Computed values

LAK on r2SCAN geometries gives an H on metal at an O vacancy holding two H (charge +2) in amorphous ternary oxide containing indium and zinc in a mole ratio of 1 to 5 (remark: such values missed their lab check, which had only other elements; a learned potential made the glass; some sites include a lasting rearrangement of the glass) a ²H C_Q magnitude (mean of 6 sites) of 0.049 MHz, a ²H quadrupole coupling e²qQ/h (C_Q), smallest magnitude among 6 sites of 0.032 MHz, a magnitude of the ²H NQCC C_Q, highest of 6 sites of 0.058 MHz and a 1σ dispersion in the magnitude of C_Q (e²qQ/h) for ²H over 6 sites of 0.009 MHz. HSE06 on r2SCAN geometries gives an H on metal at an O vacancy holding two H (charge 0) in amorphous ternary oxide containing gallium and zinc in a mole ratio of 2 to 1 (remark: such values missed their lab check, which had only other elements; a learned potential made the glass) a ²H C_Q magnitude (mean of 16 sites) of 0.080 MHz, a ²H quadrupole coupling e²qQ/h (C_Q), smallest magnitude among 16 sites of 0.055 MHz, a magnitude of the ²H NQCC C_Q, highest of 16 sites of 0.099 MHz, a 1σ dispersion in the magnitude of C_Q (e²qQ/h) for ²H over 16 sites of 0.012 MHz, a magnitude of the ²H quadrupole coupling constant C_Q (e²qQ/h), mean of 5 sites bonded to 1 Ga of 0.078 MHz and a magnitude of the ²H quadrupole coupling constant C_Q (e²qQ/h), mean of 3 sites bonded to 2 Ga of 0.097 MHz. r2SCAN gives a hydroxyl's H at an O vacancy holding two H (charge +2) in amorphous indium gallium zinc oxide with an atomic ratio of In:Ga:Zn = 1:3:2 (remark: such values missed their lab check, which had only other elements; a learned potential made the glass; some sites include a lasting rearrangement of the glass) a ²H C_Q magnitude (mean of 8 sites) of 0.246 MHz, a ²H quadrupole coupling e²qQ/h (C_Q), smallest magnitude among 8 sites of 0.196 MHz, a magnitude of the ²H NQCC C_Q, highest of 8 sites of 0.285 MHz and a 1σ dispersion in the magnitude of C_Q (e²qQ/h) for ²H over 8 sites of 0.037 MHz. LAK on r2SCAN geometries predicts that a hydroxyl's H at interstitial H (charge +1) in amorphous ternary oxide containing indium and zinc in a mole ratio of 1 to 2 (remark: such values missed their lab check, which had only other elements; a learned potential made the glass; some sites aren't minima in HSE06; some sites include a lasting rearrangement of the glass) has a ²H C_Q magnitude (mean of 27 sites) of 0.225 MHz, a ²H quadrupole coupling e²qQ/h (C_Q), smallest magnitude among 27 sites of 0.085 MHz, a magnitude of the ²H NQCC C_Q, highest of 27 sites of 0.302 MHz, a 1σ dispersion in the magnitude of C_Q (e²qQ/h) for ²H over 27 sites of 0.066 MHz, a magnitude of the ²H quadrupole coupling constant C_Q (e²qQ/h), mean of 3 sites whose O bonds to 2 In of 0.222 MHz and an absolute ²H quadrupole coupling constant C_Q, averaged over the 6 sites where the attached O is coordinated by 2 In and 1 Zn of 0.218 MHz. r2SCAN gives an H on metal at an O vacancy holding two H (charge 0) in amorphous In-Ga oxide (In:Ga = 1:2) (remark: such values missed their lab check, which had only other elements; a learned potential made the glass; some sites include a lasting rearrangement of the glass) a ²H C_Q magnitude (mean of 16 sites) of 0.076 MHz, a ²H quadrupole coupling e²qQ/h (C_Q), smallest magnitude among 16 sites of 0.028 MHz, a magnitude of the ²H NQCC C_Q, highest of 16 sites of 0.097 MHz, a 1σ dispersion in the magnitude of C_Q (e²qQ/h) for ²H over 16 sites of 0.015 MHz, a magnitude of the ²H quadrupole coupling constant C_Q (e²qQ/h), mean of 9 sites bonded to 1 Ga of 0.077 MHz and a magnitude of the ²H quadrupole coupling constant C_Q (e²qQ/h), mean of 4 sites bonded to 2 Ga of 0.085 MHz. r2SCAN gives a hydroxyl's H at interstitial H (charge +1) in amorphous indium gallium zinc oxide with an atomic ratio of In:Ga:Zn = 2:1:1 (remark: such values missed their lab check, which had only other elements; a learned potential made the glass; some sites aren't minima in HSE06; some sites include a lasting rearrangement of the glass) an absolute ²H quadrupole coupling constant C_Q, averaged over the 3 sites where the attached O is coordinated by 1 In and 2 Zn of 0.218 MHz. LAK on r2SCAN geometries predicts that an H on metal at an O vacancy holding one H (charge +1) in amorphous indium gallium zinc oxide with an atomic ratio of In:Ga:Zn = 1:1:2 (remark: such values missed their lab check, which had only other elements; a learned potential made the glass; some sites include a lasting rearrangement of the glass) has a ²H C_Q magnitude (mean of 24 sites) of 0.057 MHz, a ²H quadrupole coupling e²qQ/h (C_Q), smallest magnitude among 24 sites of 0.035 MHz, a magnitude of the ²H NQCC C_Q, highest of 24 sites of 0.085 MHz, a 1σ dispersion in the magnitude of C_Q (e²qQ/h) for ²H over 24 sites of 0.015 MHz, an average absolute quadrupolar coupling constant C_Q of H-2, 5 sites bonded to 1 Ga and 1 Zn of 0.070 MHz and an average absolute quadrupolar coupling constant C_Q of H-2, 6 sites bonded to 1 In and 1 Zn of 0.046 MHz.